- EtI adsorbed on Si(100)-(2×1), with one H on each dimer atom, molecular adsorbate, areal density 0.85 nm⁻²: r²SCAN+rVV10 shortest non-bonded adsorbate I to surface H distance 3.19 angstrom, largest change in d(I–C) from the free to the adsorbed molecule 0.005 angstrom, largest change in d(C–H) from the free to the adsorbed molecule 0.002 angstrom, largest adsorption-induced change in C-C bond length -0.001 angstrom
- SiH2I2 adsorbed on α-cristobalite SiO2(101) with 2.4 OSiMe3 and 2.4 OH per nm², coverage 0.61 per nm², intact: r²SCAN+rVV10 (remark: one of several forms of this termination) shortest non-bonded adsorbate I to surface H distance 2.98 angstrom, largest change in d(I–Si) from the free to the adsorbed molecule 0.009 angstrom, largest change in d(Si–H) from the free to the adsorbed molecule 0.002 angstrom